At the PBE level, NbIr3 in Pm-3m (on the lattice of ZrIr3) shows a bulk modulus of 256 GPa.